DD-r2SCAN run on monoclinic zirconium(IV) oxide, osmium dopant on a zirconium site, net spin 0 μB at charge -2 and 1 μB at charge -3, in a metastable form at charge -2 (remark: a lower electronic state was found; one charge is never the lowest (negative U); one vibration describes it poorly; from an extrapolated curve; such barriers missed their lab check, and real ones can be far lower) finished: Marcus capture barrier (electron capture at charge -2) = 0.27 eV
DFT-PBEsol run on a 2-atom Au cluster on bare θ-TaN(0001), ending in Ta, lowest flat-lying form finished: shortest Au-Au distance within the cluster = 2.96 Å, shortest distance to a surface Ta atom = 2.69 Å, net Bader charge on the cluster = -1.27 e, net Hirshfeld spin moment on the cluster = 0.0 μB, adhesion energy against the free cluster frozen in this shape (positive if bound) = 7.32 eV
DFT-r2SCAN run on amorphous InGaZnO4 of low density (4.75 g/cm³), O atom (bonded to 2 In and 1 Zn; 3.63 Å from the defect) at an O vacancy holding two H (charge +2; as one H on metal and a hydroxyl; the missing O was bonded to 1 In and 3 Zn; nearest metals Zn at 1.9 Å, In at 1.9 Å, Zn at 2.0 Å, Zn at 3.1 Å and Zn at 3.2 Å) (remark: not checked against measurements; a learned potential made the glass; without the cell's charged background, about 0.2 eV higher per unit of positive charge; with the core hole its sign may differ) finished: initial-state O 1s binding-energy shift (relative to its element's mean in the defect-free film) = -0.20 eV, initial-state O 1s binding-energy shift (relative to the same atom without the defect) = 0.40 eV
optB86b-vdW on r2SCAN geometries run on cobalt disilicide (CoSi₂) (Fm-3m), interstitial sodium diffusion (remark: not checked against measurements) finished: migration barrier (in all three dimensions) = 2.29 eV, solution energy at the highest saddle (against bulk Na) = 5.14 eV
r2SCAN-D4//PBE0-D3(BJ) run on gas-phase reaction Zn(OSiMe3)2 → Zn(OSiMe3) + OSiMe3 (remark: not checked against measurements) finished: bond dissociation enthalpy at 298 K = 410.1 kJ/mol
ωB97M-V//ωB97X-D3(BJ) run on gas-phase dissociation SiH3(SMe)⁻ (in loosely held pieces) → SiH2(SMe)⁻ + H (remark: not checked against measurements; the ion is at best metastable) finished: dissociation energy at 0 K = 1.98 eV
HSE06-D3(BJ)//r2SCAN+rVV10 with a ωB97M-V cluster correction run on otherwise hydrogen-covered silicon (110) surface, reaction GeH3* + H* → GeH2* + H2(g) (elimination from an adsorbed fragment; the group's H leaves with the other site's H) at two bonded surface atoms (Si-GeH3 and Si-H), 1.25 nm² cell (remark: not checked against measurements; may be too high, as the path was followed without spin) finished: activation barrier = 2.69 eV, overall barrier (largest rise from any state to a later one, desorption included) = 2.69 eV
scalar-relativistic CCSD(T) run on an isolated pair of neutral Fe and I atoms, lowest electronic state found, relative to the separate atoms (remark: not checked against measurements) finished: interaction energy (2 Å apart) = 0.396 eV
ωB97M-V//ωB97X-D3(BJ) run on NH₂⁺ + MgI + 2e⁻ fragmentation channel of gas-phase MgI(NH₂) under electron impact (remark: not checked against measurements) finished: thermochemical threshold energy at 0 K = 14.69 eV
LAK on r2SCAN geometries run on a-InZnO (In:Zn = 5:1), Zn atom (bonded to 3 O; to 4 O without the defect; 1.71 Å from the defect) at an O vacancy (charge 0; the missing O was bonded to 1 In and 2 Zn; nearest metals In at 1.7 Å, Zn at 1.7 Å, Zn at 2.6 Å, In at 3.5 Å and In at 3.6 Å) (remark: such values missed their lab check; a learned potential made the glass) finished: quadrupole coupling C_Q of ⁶⁷Zn = 18.3 MHz
LAK on r2SCAN geometries run on In-Ga-Zn oxide (amorphous, 4:1:1 metal atomic ratio), H atom (neighbours Ga at 1.79 Å (which has 4 O), Zn at 2.21 Å (4 O), In at 2.28 Å (5 O); nearest O at 2.48 and 2.54 Å) at an O vacancy holding one H (charge +1; as H on metal; the missing O was bonded to 2 In, 1 Ga and 1 Zn; nearest metals Ga at 2.0 Å, Zn at 2.2 Å, In at 2.4 Å, In at 2.6 Å and In at 2.8 Å) (remark: such values missed their lab check, which had only other elements; a learned potential made the glass) finished: quadrupole coupling C_Q of ²H = 0.027 MHz, field-gradient asymmetry η = 0.34
ωB97M-V//ωB97X-D3(BJ) run on gas-phase DEA reaction e⁻ + BBr → B⁻ + Br (remark: not checked against measurements) finished: thermochemical threshold energy at 0 K = 4.05 eV
CCSD(T)//ωB97X-D3(BJ) run on gas-phase dissociation ZnEtF → ZnEt + F (remark: not checked against measurements) finished: bond dissociation energy at 0 K = 5.58 eV
RPBE//rev-vdW-DF2 run on reaction Ti(CH3CH(CH3)O)* → Ti(CH3C(CH3)O)* + H* on Si-terminated C54-TiSi2(111) (remark: the barrier may be too low, as DFT didn't follow the whole path; the saddle is mainly another motion than the bond's breaking) finished: activation barrier from the adsorbed reactant = 1.38 eV
r2SCAN+rVV10 run on benzotriazole adsorbed on Ru(0001), with a quarter layer of O in hcp hollows (2×2), coverage 0.99 per nm², intact (remark: not checked against measurements) finished: adsorption energy (negative if bound) = -1.91 eV
DFT (LDA) run on rock salt-type AlN:Li,V (16.7% Li, 16.7% V, relative to all cations), stress-free, one quasi-random Al32Li8V8N48 cell (remark: the same calculation in r2SCAN+rVV10 missed its lab check; a structure wasn't relaxed in its final electronic state; a structure has almost no gap, so the k-mesh may be too coarse; sensitive to the k-mesh or electronic state) finished: energy relative to the wurtzite phase = -97.7 meV per formula unit
r2SCAN+rVV10 on rescaled PBEsol geometries run on Cu (Fm-3m), step along [011] on the (100) surface, unreconstructed, one layer high, from the vicinal (7 -1 1) surface with terraces 8.8 Å wide (remark: this method missed its lab check) finished: step formation energy per period = 178 meV, step formation energy per length = 70.6 meV/Å
r2SCAN+rVV10 on r2SCAN geometries run on an extra Sb atom in amorphous Al2O3, charge +2, Fermi level at mid-gap, mean over cells' lowest sites (remark: not checked against measurements; a learned potential made the glass) finished: solution energy (against bulk Sb) = 3.07 eV, solution energy (against a free Sb atom) = 0.28 eV
DFT-r2SCAN run on a-InGaO (In:Ga = 1:1), In atom (bonded to 5 O and 1 H; to 6 O without the defect; 2.01 Å from the defect) at an O vacancy holding one H (charge +1; as H on metal; the missing O was bonded to 1 In and 2 Ga; nearest metals Ga at 1.7 Å, In at 2.2 Å, Ga at 2.8 Å, In at 3.4 Å and Ga at 3.6 Å) (remark: not checked against measurements; a learned potential made the glass; includes a lasting rearrangement of the glass; without the cell's charged background, about 0.2 eV higher per unit of positive charge; with the core hole its sign may differ) finished: initial-state In 1s binding-energy shift (relative to its element's mean in the defect-free film) = 0.23 eV, initial-state In 1s binding-energy shift (relative to the same atom without the defect) = 0.54 eV
r2SCAN-D4//ωB97X-D3(BJ) run on gaseous W(NO)⁺, quintet, cation of: nitrosyltungsten (remark: the triplet is spin-contaminated, so the true gap may differ much; a ground state's spin is unsure) finished: electronic energy of the triplet relative to the quintet = 0.09 eV
r2SCAN+rVV10 run on HCl/β-Si₃N₄(10-10) (0.8 molecules nm⁻² adsorbed on the clean surface), 1.32 nm² cell (remark: a rebuilt layer, which a real surface needn't reach; from a provisional projection) finished: mean H-N ICOHP (added H bonded to 1 N) = -8.62 eV, mean H-N bond order ICOBI (added H bonded to 1 N) = 0.81
DFT-HSE06 run on zinc-blende gallium monophosphide, hydrogen–oxygen defect pair (Hᵢ–O_P), in its lowest form at each charge (remark: not checked against measurements) finished: transition level above valence band (+2/0) = 0.63 eV, pressure coefficient of the transition level's height above the valence band (+2/0) = -55 meV/GPa, pressure coefficient of the transition level's depth below the conduction band (+2/0) = 35 meV/GPa
transition-state theory with Eckart tunneling on PBE0-D3(BJ)//ωB97X-D3(BJ) run on gas-phase ligand exchange Pt(CH3)2(cod) + AlH3 → PtH(CH3)(cod) + AlH2(CH3), cod: 1,5-cyclooctadiene (remark: not checked against measurements; one step's saddle wasn't found in DFT; overstated, as the saddle lies below the reactants) finished: log10 of the rate constant in cm³ molecule⁻¹ s⁻¹ (100 °C, high-pressure limit) = -9.4, log10 of the rate constant in cm³ molecule⁻¹ s⁻¹ (200 °C, high-pressure limit) = -9.4, log10 of the rate constant in cm³ molecule⁻¹ s⁻¹ (300 °C, high-pressure limit) = -9.5, log10 of the rate constant in cm³ molecule⁻¹ s⁻¹ (400 °C, high-pressure limit) = -9.9
rev-vdW-DF2//r2SCAN+rVV10 run on amorphous SiO2 with 4.1 OH per nm², reaction O-H* + Hf(OiPr)4 → O-Hf(OiPr)3* + iPrOH (Hf(OiPr)4 = tetraisopropoxohafnium) at a full inhibitor layer of bis(dimethylamino)dimethylsilane (bound by SiMe2(NMe2)2 + H* → SiC4H12N* + C2H7N; 2.1 per nm²), 1.45 nm² cell (remark: not checked against measurements; one patch of a glass that a learned potential made; the slab has a lower form) finished: reaction energy (from the separated reactants to the adsorbed products) = -0.54 eV